First-principles data

## NaBa2SrCaB3N6 (C2/m), (10-1) surface
DFT (r2SCAN) results
remark: may be polar
surface formation energy: 1.04 J m⁻²

## (10-11)-oriented GaSiTe surface (P6_3mc)
r²SCAN+D4 results
remark: may be polar
surface formation energy: 0.88 J m⁻²

## Zr2Re3Os (R-3), (02-21) surface
DFT (r2SCAN) results
surface formation energy: 3.00 J m⁻²

## (134)-oriented Ag5MgBeAl5Te12 surface (P1)
DFT (r2SCAN) results
surface formation energy: 0.36 J m⁻²

## (010)-oriented LiGdHg10Se4S8 surface (P1)
r²SCAN+rVV10 results
surface formation energy: 0.35 J m⁻²

## (011)-oriented diiron carbide surface (Pnnm)
DFT (r2SCAN) results
surface formation energy: 1.66 J m⁻²

## (001)-oriented BaSc3InO2 surface (P4/nmm)
DFT (r2SCAN) results
surface formation energy: 0.21 J m⁻²

## (101)-oriented silver arsenate surface (I-42m)
DFT (r2SCAN) results
surface formation energy: 0.44 J m⁻²